DFT results

crystal	symmetry	method	result
Ge$_2$VI$_6$	C2/m	hybrid DFT (HSE06)	calculated smallest direct gap 2.56 eV; calculated band gap with SOC 2.50 eV
Bi$_2$InK$_3$	Ibam	r²SCAN+rVV10	electron effective mass along a 0.099 m_0; effective mass of electrons along the crystallographic c axis 0.10 m_0; electron effective mass along the b axis 0.12 m_0